First-principles data

Pt_6 on clean rutile TiO2(110), lowest-energy geometry found, no chemical reaction with the support by rev-vdW-DF2 (remark: the same calculation in r2SCAN+rVV10 missed its lab check; the program warned about an electronic state; depends on the slab's thickness) => cohesive energy per atom of the adsorbed cluster, including its bonding to the surface, vs. free atoms (positive = bound) 4.23 eV
4-atom Pd cluster on clean Si(100), p(2×2) asymmetric-dimer reconstruction, lowest-energy geometry found, no chemical reaction with the support by HSE06+D3(BJ)//r2SCAN+rVV10 (remark: the same calculation in r2SCAN+rVV10 missed its lab check; rests on an intact structure that is metastable against reacting with the surface; the flat form isn't level) => cohesive energy per atom of the adsorbed cluster, including its bonding to the surface, vs. free atoms (positive = bound) 3.95 eV, ΔE of fission into supported clusters of size 2 and 2 0.63 eV